Computed values

MoP (P-6m2, No. 187), chlorine diffusing interstitially, the diffusing chlorine pushes a host phosphorus atom off its site and takes its place along the way / RPBE on rescaled r2SCAN geometries (remark: not checked against measurements; the small cell strains the saddle, raising its energy; reaching this path from the most stable site may cost more) / Em along [001] (no ZPE) 2.46 eV / Em along [001] (incl. r2SCAN ZPE) 2.43 eV
Ta4N5 (I4/m), B migration by the interstitial mechanism / RPBE on rescaled r2SCAN geometries (remark: not checked against measurements; one hop wasn't confirmed by a DFT saddle, so a barrier may be higher; a lower path may have been missed) / Em along [001] (no ZPE) 2.09 eV / Em along [001] (incl. r2SCAN ZPE) 2.08 eV